Sr2UO4 (space group Pbam) | r²SCAN+U shifted to the HSE06 gap | RI (long-wavelength limit): 1.97 | high-frequency dielectric constant: 3.89 | refractive index at 589 nm: 2.06 | optical birefringence (λ → ∞): 0.091 | optical anisotropy Δn (589 nm): 0.200 | threshold energy for direct absorption of 1 per micrometer: 2.35 eV
Sr3Cr2ZrO9 (space group C2) | r²SCAN+U shifted to the HSE06 gap | RI (long-wavelength limit): 2.30 | high-frequency dielectric constant: 5.28 | refractive index at 589 nm: 2.52 | optical birefringence (λ → ∞): 0.259 | optical anisotropy Δn (589 nm): 0.519 | threshold energy for direct absorption of 1 per micrometer: 2.66 eV